crystal, space group, measured, functional, result
YRhSb, F-43m, -, r²SCAN, crystal density 7.52 g/cm3; crystal binding energy relative to isolated atoms 5.09 eV per atom; electronic density of states at the Fermi level N(E_F) 0.964 per eV per atom
1T-SiTe2, -, SiTe2 (phase not stated): density = 4.39 g/cm³, r2SCAN+D4, crystal density 5.58 g/cm3; signed distance to the hull of all other phases (positive above) 131 meV/atom; electronic density of states at the Fermi level N(E_F) 0.49 per eV per atom
CsYMgSe3, Cmcm, -, r²SCAN, crystal density 4.20 g/cm3; signed distance to the hull of all other phases (positive above) -2 meV/atom; crystal binding energy relative to isolated atoms 4.20 eV per atom
Y3Rh2, R-3, -, r2SCAN+rVV10, crystal density 6.81 g/cm3; signed distance to the hull of all other phases (positive above) 10 meV/atom; crystal binding energy relative to isolated atoms 5.67 eV per atom; electronic density of states at the Fermi level N(E_F) 0.61 per eV per atom
Ba2CuO2Br, R-3m, -, r²SCAN, crystal density 4.77 g/cm3; signed distance to the hull of all other phases (positive above) -33 meV/atom; crystal binding energy relative to isolated atoms 4.76 eV per atom
LiSrSF, P4/nmm, -, r²SCAN, crystal density 3.45 g/cm3; signed distance to the hull of all other phases (positive above) 41 meV/atom; crystal binding energy relative to isolated atoms 4.58 eV per atom
K3MoO4(OH), Cc, -, r²SCAN, crystal density 2.93 g/cm3; signed distance to the hull of all other phases (positive above) 18 meV/atom; crystal binding energy relative to isolated atoms 4.48 eV per atom
Ni2SbTe2, P6_3/mmc, -, r²SCAN, crystal density 7.56 g/cm3; signed distance to the hull of all other phases (positive above) -35 meV/atom; crystal binding energy relative to isolated atoms 3.54 eV per atom; electronic density of states at the Fermi level N(E_F) 0.43 per eV per atom
La2O2Te, I4/mmm, -, r²SCAN, crystal density 6.47 g/cm3; signed distance to the hull of all other phases (positive above) -220 meV/atom; crystal binding energy relative to isolated atoms 6.46 eV per atom
alpha-NaFeO2-type SrHfN2, -, -, r²SCAN, crystal density 8.56 g/cm3; signed distance to the hull of all other phases (positive above) 17 meV/atom; crystal binding energy relative to isolated atoms 6.03 eV per atom
La3Ru2Cu2Zn4, Immm, -, r²SCAN, crystal density 7.79 g/cm3; crystal binding energy relative to isolated atoms 3.72 eV per atom; electronic density of states at the Fermi level N(E_F) 0.495 per eV per atom
MgAl2SiO6, R3, -, r²SCAN, crystal density 3.96 g/cm3; signed distance to the hull of all other phases (positive above) 111 meV/atom; crystal binding energy relative to isolated atoms 6.13 eV per atom